Computed values

formula; space group; functional; result
strontium ruthenium oxide (SrRu2O6); Pmn2_1; r2SCAN meta-GGA; net spin moment 0.00 μ_B/atom
DyMg5; P21/m; GGA-PBE; E_form -0.04 eV per atom